First-principles data

Task: estimate the DFT (r2SCAN) result for P_B in cubic BAs in F-43m, cubic (charge +2).
Answer: P-As bond length (4 nearest As atoms) 2.29 Å and P–As bond-stretching force constant (4 nearest As neighbours) 8.7 eV/Å²

Task: estimate the DFT (r2SCAN) result for P on Ga's site in zinc-blende GaAs in F-43m (neutral).
Answer: P-As bond length (4 nearest As atoms) 2.52 Å and P–As bond-stretching force constant (4 nearest As neighbours) 2.8 eV/Å²